First-principles data

[DFT-LDA] Ag4Ru (space group P-1) (remark: not the ground state): magnetization M = 0.00 μ_B/atom
[GGA-PBEsol] C2SiW (space group P3m1): cell length a = 3.080 Å, c lattice constant = 11.09 Å, crystallographic density Dx = 8.597 g/cm³, average nearest-neighbor distance = 1.921 Å